DFT results

formula & case & method & remark & result \\
\hline
a-InGaZnO (In:Ga:Zn = 1:1:2) & O atom (bonded to 2 In and 1 Zn; 2.76 Å from the defect) at interstitial H (charge -1; as a hydroxyl; nearest metals Zn at 2.5 Å, Zn at 2.5 Å, Zn at 2.7 Å, Ga at 2.8 Å and In at 3.1 Å) & LAK on r2SCAN geometries & such values missed their lab check; a learned potential made the glass; it may ionize in a larger cell; metals trap two of the electrons, and in HSE06 such forms are almost never as stable as charge +1; includes a lasting rearrangement of the glass & nuclear quadrupole coupling constant C_Q of ¹⁷O 3.85 MHz \\
amorphous In-Zn-O with In:Zn = 2:1 & O atom (bonded to 3 In and 1 Zn at 2.10 to 2.23 Å), quenched structure 3, no defects & r2SCAN with semicore states & such values missed their lab check; a learned potential made the glass & nuclear quadrupole coupling constant C_Q of ¹⁷O -2.14 MHz \\
a-InGaZnO (In:Ga:Zn = 1:2:1) & O atom (bonded to 1 In and 2 Ga at 1.81 to 2.13 Å), quenched structure 5, no defects & r2SCAN with semicore states & such values missed their lab check; a learned potential made the glass & nuclear quadrupole coupling constant C_Q of ¹⁷O 4.25 MHz \\
amorphous In-Ga-Zn oxide (In:Ga:Zn = 3:1:1) & O atom (bonded to 3 In and 1 Zn at 1.95 to 2.32 Å), defect-free, quenched sample 5 & LAK on r2SCAN geometries & such values missed their lab check; a learned potential made the glass & nuclear quadrupole coupling constant C_Q of ¹⁷O 2.71 MHz \\
amorphous In-Ga-O with In:Ga = 2:1 & O atom (bonded to 1 In and 2 Ga; 2.68 Å from the defect) at interstitial H (charge -1; as H on metal; nearest metals Ga at 1.6 Å, In at 2.3 Å, In at 2.9 Å, In at 3.5 Å and In at 3.6 Å) & r²SCAN & such values missed their lab check; a learned potential made the glass; usually not the lowest form at this charge; includes a lasting rearrangement of the glass & nuclear quadrupole coupling constant C_Q of ¹⁷O 4.69 MHz; asymmetry parameter of the nuclear quadrupole interaction 0.14 \\
amorphous Ga-Zn oxide (Ga:Zn = 1:1) & O atom (bonded to 1 Ga and 3 Zn at 1.88 to 2.16 Å), defect-free, quenched sample 7 & LAK on r2SCAN geometries & such values missed their lab check; a learned potential made the glass & nuclear quadrupole coupling constant C_Q of ¹⁷O -1.75 MHz \\
a-InGaZnO (In:Ga:Zn = 3:2:1) & O atom (neighbours Ga at 1.81 Å (which has 4 O), Zn at 2.00 Å (4 O), In at 2.08 Å (5 O); 2.46 Å from the defect) at an O vacancy (charge +2; the missing O was bonded to 1 In, 1 Ga and 1 Zn; nearest metals In at 2.2 Å, Ga at 2.5 Å, Zn at 2.7 Å, Zn at 2.7 Å and In at 3.5 Å) & LAK on r2SCAN geometries & such values missed their lab check; a learned potential made the glass & nuclear quadrupole coupling constant C_Q of ¹⁷O 4.74 MHz; asymmetry parameter of the nuclear quadrupole interaction 0.31 \\
amorphous Ga-Zn-O with Ga:Zn = 2:1 & O atom (bonded to 1 Ga and 2 Zn at 1.80 to 1.90 Å), quenched structure 4, no defects & r2SCAN with semicore states & such values missed their lab check; a learned potential made the glass & nuclear quadrupole coupling constant C_Q of ¹⁷O 5.27 MHz \\
amorphous In-Ga-Zn oxide (In:Ga:Zn = 2:3:1) & O atom (bonded to 2 Ga and 1 Zn at 1.83 to 1.94 Å), defect-free, quenched sample 6 & LAK on r2SCAN geometries & such values missed their lab check; a learned potential made the glass & nuclear quadrupole coupling constant C_Q of ¹⁷O 4.95 MHz \\
amorphous In-Ga-O with In:Ga = 1:2 & O atom (bonded to 3 Ga; 3.27 Å from the defect) at interstitial H (charge -1; as a hydroxyl; nearest metals Ga at 2.5 Å, Ga at 2.6 Å, In at 2.8 Å, In at 3.0 Å and In at 3.1 Å) & HSE06 on r2SCAN geometries & such values missed their lab check; a learned potential made the glass; metals trap two of the electrons, and in HSE06 such forms are almost never as stable as charge +1; includes a lasting rearrangement of the glass & nuclear quadrupole coupling constant C_Q of ¹⁷O -3.35 MHz \\
low-density a-InGaZnO$_{4}$ (ρ = 4.75 g/cm³) & O atom (bonded to 1 In and 2 Ga; 3.92 Å from the defect) at an O vacancy with one H 3.0 Å away (charge -1; as H on metal; the missing O was bonded to 2 In and 1 Zn; the metals nearest to the vacant site are In at 1.4 Å, In at 2.4 Å, Zn at 2.6 Å, Ga at 3.1 Å and In at 3.7 Å) & LAK on r2SCAN geometries & such values missed their lab check; a learned potential made the glass; metals trap two of the electrons, and in HSE06 such forms are almost never as stable as charge +1 & nuclear quadrupole coupling constant C_Q of ¹⁷O 5.07 MHz \\
a-InGaZnO (In:Ga:Zn = 10:1:1) & O atom (bonded to 3 In and 1 Zn; 3.74 Å from the defect) at an O vacancy holding two H (charge 0; as two H on metals; the missing O was bonded to 2 In and 1 Ga; nearest metals In at 1.8 Å, In at 2.1 Å, Ga at 2.9 Å, In at 3.2 Å and In at 3.5 Å) & LAK on r2SCAN geometries & such values missed their lab check; a learned potential made the glass & nuclear quadrupole coupling constant C_Q of ¹⁷O 2.30 MHz \\